{"compound": "rocksalt magnesium monoxide", "system": "substitutional Be impurity at the Mg site, charge state 0, optimized geometry with off-center Be, 1E20 defects/cc, 300 K, BTE-RTA", "method": "PBEsol (partly with r2SCAN force constants) + T-matrix and Boltzmann transport", "remark": "the same calculation in r2SCAN missed its lab check", "frequency up to which the spectral thermal conductivity integrates to 50% of κ_lat [THz]": 5.7, "phonon mean free path at 50% cumulative thermal conductivity [nm]": 30}
{"compound": "OH- and H-covered (10-10) face of GaN (one OH on each topmost gallium, one H on each topmost nitrogen)", "system": "etch step *NH + HBr(g) → Br (held as an anion, near the surface but with no covalent bond to it) + *NH-H (HBr splitting its H-Br bond), 0.99 nm² slab model", "method": "rev-vdW-DF2//r2SCAN+rVV10", "remark": "not checked against measurements; other bonds change too", "E_rxn (product minus isolated reactants) [eV]": -0.98}
{"compound": "adlayer of CoCp on Co/Si-terminated CoSi(100)", "system": "lateral cell area: 1.17 nm²", "method": "rev-vdW-DF2", "remark": "a forced packing, past saturation", "Φ at 5.1 adsorbates per nm² [eV]": 4.02, "layer-averaged Bader charge of the adsorbates at a surface density of 5.1 nm⁻² [e]": -0.38}
{"compound": "Ga2O3 (amorphous)", "system": "H atom (neighbours Ga at 1.56 Å (which has 3 O); nearest O at 2.75 and 2.79 Å) at an O vacancy holding one H (charge +1; as H on metal; the missing O was bonded to 3 Ga; nearest metals Ga at 1.9 Å, Ga at 2.2 Å, Ga at 2.3 Å, Ga at 3.3 Å and Ga at 3.7 Å)", "method": "LAK on r2SCAN geometries", "remark": "such values missed their lab check, which had only other elements; a learned potential made the glass", "electric quadrupole coupling constant C_Q of the ²H nucleus [MHz]": 0.085, "asymmetry η_Q of the quadrupole coupling tensor": 0.07}
{"compound": "near-interface Si vacancy at SiO2 on Si(001) (model 3)", "system": "8.8 Å into Si from interface 2, 4-fold Si-coordinated site", "method": "DFT-r2SCAN", "remark": "one site in one model; a nearby site is lower; a lower state of another sort isn't counted; the defect moves or rebonds away from this site; the carrier is trapped on other atoms nearby; the same calculation in HSE06 missed its lab check", "effective correlation energy U (negative for negative-U behavior), charge state -1 [eV]": 0.38, "effective correlation energy U (negative for negative-U behavior), charge state -2 [eV]": 0.63}
{"compound": "BH2Cl* dissociation to BHCl* + H* at the (110) surface of molybdenum", "method": "harmonic transition-state theory on RPBE//rev-vdW-DF2", "log₁₀ of the forward rate constant k_f (s⁻¹) at 200 °C": 10.8, "log₁₀ of the forward rate constant k_f (s⁻¹) at 300 °C": 11.4, "log₁₀ of the forward rate constant k_f (s⁻¹) at 400 °C": 11.8, "log10 k_b (s⁻¹ per site, unit coverages) at 300 °C": 9.4, "log₁₀ of the surface reaction probability per collision from the gas phase at 300 °C": 0.0}
{"compound": "gas-phase ion-pair dissociation e⁻ + RuO2Br → RuOBr⁺ + O⁻ + e⁻", "method": "PBE0-D3(BJ)//ωB97X-D3(BJ)", "remark": "not checked against measurements; a ground state's spin is unsure", "0 K thermochemical limit for the reaction [eV]": 12.50}
{"compound": "HfO2 (hafnium(IV) oxide)", "space_group": "Pca21", "system": "substitutional Au impurity at the Hf site", "method": "DFT-HSE06", "FWHM at room temperature of the luminescence from hole capture by a centre of charge -2 [eV]": 0.71}
{"compound": "gas-phase dissociation Ga(MeCp)Me2⁻ → Ga(MeCp)Me + CH3⁻", "method": "ωB97M-V//ωB97X-D3(BJ)", "remark": "not checked against measurements", "ΔE of dissociation at 0 K [eV]": 3.17}
{"compound": "unmodified (10-10) surface of B4-type (wurtzite) ZnO", "system": "reaction Zn(tfac)* + Htfac(g) → Zn(tfac)2* + H* (on O) (tfac = trifluoroacetylacetonate) at a top Zn atom (originally bonded to 3 O), A = 1.34 nm² per surface cell", "method": "HSE06-D3(BJ)//r2SCAN+rVV10", "remark": "not checked against measurements; a state may be metastable; crowded by its periodic images", "reaction energy ΔE for taking up the ligand [eV]": -1.60}
{"compound": "a single Cu adatom on Cu(100) with Pt in a quarter of its top layer", "method": "transition-state theory on RPBE with r2SCAN+rVV10's prefactor", "remark": "not checked against measurements; the added element's arrangement is assumed; the prefactor is assumed, and may be tenfold off", "site-exchange rate per path with a top-layer atom, 25 °C [s⁻¹]": 9.2e-06, "site-exchange rate per path with a top-layer atom, 100 °C [s⁻¹]": 0.032, "site-exchange rate per path with a top-layer atom, 250 °C [s⁻¹]": 340, "site-exchange rate per path with a top-layer atom, 400 °C [s⁻¹]": 58000}
{"compound": "amorphous In-Zn oxide (In:Zn = 5:1)", "system": "O atom (bonded to 2 In and 1 Zn; 3.96 Å from the defect) at interstitial H (charge +1; as a hydroxyl; nearest metals In at 2.5 Å, In at 2.6 Å, In at 2.7 Å, In at 2.9 Å and In at 3.0 Å)", "method": "DFT-r2SCAN", "remark": "not checked against measurements; a learned potential made the glass; without the cell's charged background, about 0.2 eV higher per unit of positive charge; with the core hole its sign may differ", "initial-state O 1s core-level binding energy shift relative to the O average in the defect-free film [eV]": -0.72, "change in the atom's initial-state O 1s binding energy on introducing the defect [eV]": -0.07}